Simulation summary

Formula & Symmetry & Case & Functional & Remark & Result \\
\hline
C on Si's site with added H near the interface of SiO2 on Si(001) (model 3) & - & 3.6 Å into the Si from interface 1 & DFT (r2SCAN) & one site in one model; not checked against measurements & binding energy (positive if bound) relative to interstitial H 8.3 Å into the Si (Fermi level at the VBM of Si) 0.86 eV; binding energy (positive if bound) relative to interstitial H 8.3 Å into the Si (Fermi level at mid-gap of Si) 1.24 eV; binding energy (positive if bound) relative to interstitial H 8.3 Å into the Si (Fermi level at the CBM of Si) 1.34 eV \\
an extra W atom in amorphous Al3O3N & - & mean over cells' lowest sites & r2SCAN+rVV10 on r2SCAN geometries & not checked against measurements; a learned potential made the glass & transition level above valence band (+4/+3) 1.27 eV; transition level above valence band (+3/+1) 2.22 eV; transition level above valence band (+1/0) 2.74 eV \\
BAs (F-43m) with Be on 6.25% of the B sites (2.3×10²¹ cm⁻³) & - & periodic array of neutral dopants, at the undoped r2SCAN lattice, no spin-orbit coupling & TASK on r2SCAN geometries & not checked against measurements & Fermi level below the valence band edge (undoped host with as many holes in rigid bands) 0.669 eV; density of states at the Fermi level (undoped host with as many holes in rigid bands) 5.8e+21 per eV per cm³ \\
wurtzite gallium mononitride & #186 & As incorporated on the N sublattice adjacent to Fe incorporated on the Ga sublattice, global-minimum configuration found for each charge state & hybrid DFT (HSE06) & not checked against measurements & transition level above valence band (+1/0) 1.18 eV; pressure coefficient of the transition level's height above the valence band (+1/0) 9 meV/GPa; pressure coefficient of the transition level's depth below the conduction band (+1/0) 29 meV/GPa \\
reaction ScCp3* → ScCp2* + (Cp)* on Al/Sc-terminated Al3Sc(111) precovered with 2.5 (Cp) per nm² & - & slab cell with a surface area of 2.03 nm² & r2SCAN+rVV10//rev-vdW-DF2 & the same calculation in rev-vdW-DF2 missed its lab check on clean surfaces' barriers; the surface itself rearranges; an adsorbed state may be short-lived; only an estimate, as no saddle converged & activation barrier from the adsorbed reactant 0.88 eV \\
the gas-phase reaction Ru(dmbd)(CO)2 + Si(CH3)(OSiH3)3 → Ru(Si(OSiH3)3)(dmbd)(CH3)(CO)2 & - & second reactant: a molecular model of a methyl; surface modeled: a low-k organosilicate; dmbd: 2,3-dimethylbutadiene & ωB97X-D3(BJ) & - & Si-C distance (broken bond, in the product) 2.78 Å; Si-C Mayer bond order (broken bond, in the product) 0.08; Ru-Si distance (new bond in the product) 2.33 Å; Ru-Si Mayer bond order (new bond in the product) 0.84; Ru-C distance (new bond in the product) 2.22 Å; Ru-C Mayer bond order (new bond in the product) 0.84 \\
bare Pd(111) & - & surface Pd atom (bonded to 9 Pd, and to N of the adsorbate; 0.2 Å above the adsorbate-free surface's top heavy atom) beside reacted NF3 (split into F2N (on Pd) and F (on Pd)), coverage 0.95 per nm² & r2SCAN on r2SCAN+rVV10 geometries & other products may be lower & Bader charge of Pd (ground state) 0.21 e; Bader charge of Pd (with the core hole, counting its charge) 0.32 e \\
gaseous BCl(NEt2) & - & name: chloro(diethylamido)boron & binary-encounter-Bethe (BEB) theory on G0W0 levels//ωB97X-D3(BJ) & not checked against measurements & total electron-impact ionization cross section at 70 eV 19.2 Å²; total electron-impact ionization cross section at 100 eV 18.6 Å²; total electron-impact ionization cross section at 200 eV 14.6 Å²; total electron-impact ionization cross section at 500 eV 8.45 Å²; total electron-impact ionization cross section at 1000 eV 5.10 Å² \\
AlCl3 on Al/Co-terminated CoAl(110) with 17.6 preadsorbed Co atoms per nm² & - & slab cell with a surface area of 0.91 nm² & rev-vdW-DF2 & this method missed its lab check on clean surfaces; an adsorbed state may be short-lived; it may split as it lands & adsorption energy (negative if bound) -2.25 eV \\
Mn5/Rh(111) & - & most stable isomer not lying flat on the surface & DFT (PBEsol) & - & shortest Mn-Mn distance within the cluster 2.31 Å; shortest distance to a surface Rh atom 2.42 Å; net Bader charge on the cluster 1.71 e; net Hirshfeld spin moment on the cluster 5.2 μB; adhesion energy against the free cluster frozen in this shape (positive if bound) 12.25 eV \\
Cu(111) with no preadsorbed species & - & band of the symmetric Mo-C stretch of C bonded to Mo and O (mixed with the skeletal bend at C bonded to Mo and O; one mode per cell) at the reacting site after the step Mo(CO)6 → Mo(CO)5* + CO*, 0.9 nm² per periodic cell & rev-vdW-DF2 & the product may have lower forms & mean length of the stretching bonds 2.019 Å \\
amorphous In-Ga oxide (In:Ga = 1:1) & - & In atom (bonded to 5 O; 3.11 Å from the defect) at an O vacancy holding one H (charge +1; as H on metal; the missing O was bonded to 3 In and 1 Ga; nearest metals In at 2.5 Å, In at 2.5 Å, In at 2.7 Å, Ga at 2.7 Å and In at 3.0 Å) & DFT (r2SCAN) & not checked against measurements; a learned potential made the glass; includes a lasting rearrangement of the glass; without the cell's charged background, about 0.2 eV higher per unit of positive charge; with the core hole its sign may differ & initial-state In 1s binding-energy shift (relative to its element's mean in the defect-free film) 0.54 eV; initial-state In 1s binding-energy shift (relative to the same atom without the defect) 0.17 eV \\
amorphous LaAlO3 network & - & reaction Al-O + HCl → Al-Cl + H-O of one molecule with one Al-O bond, at one 1.73 Å bond picked as typical, with the attacked Al bonded to 4 O, and the leaving O to 2 Al and 2 La at angles of 84°, 118° and 131° to the bond, before the molecule comes & r2SCAN+rVV10 & a learned potential made the glass & Bader charge of the attacked Al 2.46 e; Bader charge of the leaving O -1.62 e \\
gaseous WO2(NEt2)2 & - & name: bis(diethylamido)dioxotungsten & ωB97X-D3(BJ) & - & W-O distance (center to ligand) 1.717 Å; W-N distance (center to ligand) 1.935 Å; N-W-N angle 109 degrees; smallest N-W-O angle 107 degrees; largest N-W-O angle 109 degrees; O-W-O angle 115 degrees \\
gaseous MnEt(CO)5⁻ & - & doublet, anion of: pentacarbonyl(ethyl)manganese & ωB97X-D3(BJ) & - & Hirshfeld charge on the Mn atom -0.09 e; Hirshfeld charge on the ethyl ligand -0.24 e; least positive Hirshfeld charge on one carbonyl ligand -0.20 e; most positive Hirshfeld charge on one carbonyl ligand -0.10 e; Hirshfeld spin population on the Mn atom 0.36; Hirshfeld spin population on the ethyl ligand 0.02 \\
CoAl(110)/w-AlN(0001)/CoAl(110) heterostructure under short-circuit boundary conditions & - & 8 cation planes thick, CsCl-type CoAl strained to fit the film, abrupt single-domain model, polarized from bottom to top, with one N vacancy in the outermost layer at the top interface, one per 42 Å², neutral cell, planes counted from the interface that the polarization points away from & r2SCAN+rVV10 & not checked against measurements & density of states at the Fermi level in cation plane 1 0.0065 per eV per cation; density of states at the Fermi level in cation plane 2 0.00072 per eV per cation; density of states at the Fermi level in cation plane 3 7e-05 per eV per cation; density of states at the Fermi level in cation plane 4 1.7e-05 per eV per cation; density of states at the Fermi level in cation plane 5 7.1e-05 per eV per cation; density of states at the Fermi level in cation plane 6 0.00066 per eV per cation \\
amorphous Ga-Zn oxide (Ga:Zn = 1:1) & - & Zn atom (with a share of the trapped electrons; neighbours O at 1.98, 1.98 and 2.28 Å; nearest metal Ga at 2.38 Å; 2.39 Å from the defect) at interstitial H (charge -1; as a hydroxyl; nearest metals Ga at 2.3 Å, Zn at 2.4 Å, Zn at 2.6 Å, Zn at 2.7 Å and Zn at 2.9 Å) & DFT (r2SCAN) & such values missed their lab check; a learned potential made the glass; metals trap two of the electrons & quadrupole coupling C_Q of ⁶⁷Zn 27.2 MHz; field-gradient asymmetry η 0.63 \\
Si3H8(ads) → SiH3SiHSiH3(ads) + H(ads) on Si-terminated RhSi(011), MnP structure with axes b < a < c, at an Cl precoverage of 8.8 nm⁻² & - & slab cell with a surface area of 1.58 nm² & rev-vdW-DF2 & this method missed its lab check on clean surfaces' barriers; the barrier may be far too high, as the path may not begin at the reactant's lowest pose; the layer rearranges into a higher form than its reference, and a lower one may exist; the barrier may be too low, as DFT didn't follow the whole path; the clean surface was searched harder than the layer & energy of the transition state less that on the clean surface, both relative to the gas 0.14 eV \\
polar orthorhombic (Pca21) HfO2 with Sc on 12.5% of the cation sites and compensating vacancies on 3.12% of the O sites & - & (111) film, equibiaxial strain +2%, one SQS realization (Hf28Sc4O62), lowest unconstrained path found for polarization switching in 32 f.u. & r2SCAN+rVV10 & not checked against measurements; the path passes a structure below both polar states & switching barrier 6.6 meV per formula unit \\
cubic boron nitride & - & C incorporated on the N sublattice adjacent to C incorporated on the N sublattice, charge +1, spin 1/2, about C2v symmetry, nucleus: B with 3 N at 1.56 to 1.57 Å and 1 C at 1.57 Å, 1.57 Å from the atom with the most spin, mean of 4 alike & r2SCAN on HSE06 geometries & in a test radical the isotropic part was over 25% off the all-electron value & isotropic ¹¹B hyperfine coupling a -7.90 MHz; axial ¹¹B hyperfine coupling b (A∥ = a + 2b) 0.95 MHz \\
single Ni adatom at a type-A step edge (square microfacet) of Hf(0001) & - & - & transition-state theory on RPBE with PBEsol's prefactor & the same calculation in r2SCAN+rVV10 missed its lab check on barriers; the slab's magnetism may be an artefact & rate per path of descending the step by a hop (25 °C) 9.9e-08 s⁻¹; rate per path of descending the step by a hop (100 °C) 0.00083 s⁻¹; rate per path of descending the step by a hop (250 °C) 25 s⁻¹; rate per path of descending the step by a hop (400 °C) 7500 s⁻¹ \\
O interstitial near the amorphous HfO2/amorphous InGaZnO4 interface & - & 1.1 Å into the amorphous HfO2 from interface 2, bonded to 1 Hf + 1 O + 1 Zn at charge +2, bonded to 3 Hf at charge -2 & hybrid DFT (HSE06) & one site in one model; shallow levels aren't counted; its depth differs with its charge & stable charge with the Fermi level at the VBM of amorphous InGaZnO4 2 e; stable charge with the Fermi level at the CBM of amorphous InGaZnO4 -2 e \\
amorphous In-Ga mixed oxide with a molar In-to-Ga ratio of 1:2 & - & O atom (bonded to 1 In and 3 Ga; 2.56 Å from the defect) at interstitial H (charge -1; as H on metal; nearest metals Ga at 1.7 Å, In at 1.9 Å, Ga at 3.0 Å, Ga at 3.3 Å and In at 3.3 Å) & LAK on r2SCAN geometries & such values missed their lab check; a learned potential made the glass; usually not the lowest form at this charge & quadrupole coupling C_Q of ¹⁷O 1.22 MHz \\
CoSi & P213 & Br trapped at a vacancy of Co, Br next to 7 Si and 6 Co & DFT (r2SCAN) & - & vibrational energy ħω of Br in the fixed host (lowest of three modes) 16 meV; vibrational energy ħω of Br in the fixed host (middle of three modes) 16 meV; vibrational energy ħω of Br in the fixed host (highest of three modes) 27 meV \\
interstitial O in amorphous In-Ga-Zn oxide (In:Ga:Zn = 1:2:1) & - & at a site where it rests at charge 0 as a peroxide ion, with O bonded to Ga at 1.87 Å, Zn at 2.22 Å, and O bonded to Zn at 1.96 Å, In at 2.15 Å & hybrid DFT (HSE06) & a learned potential made the glass; not checked against measurements, and a related check on crystals missed; a single hole may be bound too weakly; one site in one model; includes a lasting rearrangement of the glass & transition level below conduction band (0/-1) 0.83 eV; transition level above valence band (0/-1) 1.98 eV; transition level above valence band (-1/-2) 1.29 eV \\
gold (Au) & #225 & freestanding [110]-oriented nanowire, 2.05 nm in diameter,, 55 atoms per unit cell & DFT (r2SCAN) & - & mean change in bond length on relaxing from the ideal cut -0.5 %; largest distance between nuclei across the wire 19.8 Å \\
monoclinic (P21/c) ZrO2 with Sc on 12.5% of the cation sites and compensating vacancies on 3.12% of the O sites & - & clamped to the polar phase's (001) plane at +2% biaxial strain, in its own lowest orientation, one quasi-random Zr28Sc4O62 cell & r2SCAN+rVV10 & not checked against measurements & shortest edge of the pseudocubic cell 5.162 Å; middle edge of the pseudocubic cell 5.165 Å; longest edge of the pseudocubic cell 5.336 Å \\
zircon-type ZrSiO4 & - & La incorporated on the Zr sublattice, charge 0, spin 1/2, about C1 symmetry, nucleus: Si with 4 O at 1.61 to 1.66 Å, 2.86 Å from the atom with the most spin & r2SCAN on HSE06 geometries & the defect's images may have set the spin's place; the isotropic part lacks core polarization & isotropic ²⁹Si hyperfine coupling a 13.5 MHz; axial ²⁹Si hyperfine coupling b (A∥ = a + 2b) -0.50 MHz \\
monoclinic HfO2 & P21/c & N on O's site next to Y on Hf's site, charge -1, spin 1/2, on the O site with 4 Hf at a mean 2.20 Å, about C1 symmetry & DD-PBE0 on HSE06 geometries & this charge is never the stable one & net spin on all the Hf atoms -0.01 electrons; net spin on all the N atoms 0.81 electrons; net spin on all the O atoms 0.17 electrons; net spin on all the Y atoms 0.03 electrons \\
β-gallium sesquioxide & - & Al incorporated on the Ga sublattice adjacent to an O vacancy, O site: 3-fold Ga coordination, mean distance 1.91 Å, Ga site: 6-fold O coordination, mean distance 2.00 Å, net moment 0 μB (q = +2) and 1 μB (q = +1), metastable geometry for q = +2 & DD-r2SCAN & one charge is never the lowest (negative U); the pair isn't bound at some charges; one vibration describes it poorly; the host also self-traps holes; such barriers missed their lab check, and real ones can be far lower & classical capture barrier from the configuration-coordinate curves (hole capture at charge +1) 0.98 eV \\
borosilicate glass with an atomic ratio B:Si = 4:15 (modeled as Si30B8O72) & - & reaction Si-O + H2 → Si-H + H-O of one molecule with one Si-O bond, arithmetic mean across 3 typical bonds & PBE0-D3(BJ) on r2SCAN+rVV10 geometries & barely checked against measurements; the glass is a bond-switching model; probably about 0.2 eV too low, to judge by coupled cluster on molecules & transition-state energy (relative to the free gas and the empty glass) 2.62 eV; activation barrier (from the molecule's lowest state beside the bond) 2.66 eV \\
Mo(110)/w-Al0.67Sc0.33N(0001)/Mo(110) capacitor in short circuit & - & 8 cation planes thick, ordered alloy with zigzag chains of the rarer cation, bcc Mo strained to fit the film, single domain, with Y in place of all the outermost cations at its top interface, polarized toward the top interface, planes counted from the interface that the polarization points away from & r2SCAN+rVV10 & not checked against measurements; an interface reacted & mean cation Bader charge in cation plane 7 2.15 e; mean cation Bader charge in cation plane 8 1.58 e \\